| Compound | Symmetry | Method | Theoretical density [g/cm³] | Energy relative to competing phases [meV atom⁻¹] | Cohesive energy [eV atom⁻¹] |
|---|---|---|---|---|---|
| Li2GdScNb20O32 | P1, No. 1 | r2SCAN | 5.94 | 114 | 6.67 |